{"formula": "gaseous [LiCl]2", "case": "name: lithium chloride dimer", "xc": "ωB97X-D3(BJ)", "Li-Li distance [Å]": 2.549, "shortest Li-Cl distance [Å]": 2.183}